Computed values

crystal; symmetry; system; functional; remark; result
β-Si₃N₄; -; nearest-neighbor V_N–O_N pair, charge +1, spin 1/2, on the N site with 3 Si at a mean 1.73 Å and the N site with 3 Si at a mean 1.74 Å, about Cs symmetry, nucleus: N with 3 Si at 1.71 to 1.75 Å, 3.6 Å from the atom with the most spin, mean of 2 alike; r²SCAN on HSE06 geometries; "this charge is never the stable one; in a test radical the isotropic part was over 25% off the all-electron value"; "isotropic hyperfine parameter A_iso of ¹⁴N 8.43 MHz; ¹⁴N dipolar HFCC A_dip (A∥ = A_iso + 2A_dip) 1.21 MHz"
wurtzite GaN; -; Ni_Ga, charge -1, spin 1, about C1 symmetry, nucleus: N with 3 Ga at 1.90 to 1.92 Å and 1 Ni at 2.01 Å, 2.01 Å from the atom with the most spin, the higher in isotropic coupling's size of 2 such; HSE06; -; "isotropic hyperfine parameter A_iso of ¹⁴N 8.43 MHz; ¹⁴N dipolar HFCC A_dip (A∥ = A_iso + 2A_dip) 1.76 MHz; ¹⁴N nuclear quadrupole coupling constant -0.82 MHz; asymmetry of the EFG tensor 0.28; atomic spin population (Voronoi partitioning) 0.063 electrons; PAW-sphere s spin population of the atom 0.006 electrons"
wurtzite AlN; P63mc; interstitial H next to interstitial N, charge -1, spin 1/2, about Cs symmetry, nucleus: N with 4 Al at 1.82 to 2.00 Å, 2.34 Å from the atom with the most spin; HSE06; this charge is never the stable one; "isotropic hyperfine parameter A_iso of ¹⁴N 28.0 MHz; ¹⁴N dipolar HFCC A_dip (A∥ = A_iso + 2A_dip) 5.92 MHz; ¹⁴N nuclear quadrupole coupling constant 0.64 MHz; asymmetry of the EFG tensor 0.43; atomic spin population (Voronoi partitioning) 0.114 electrons; PAW-sphere s spin population of the atom 0.011 electrons"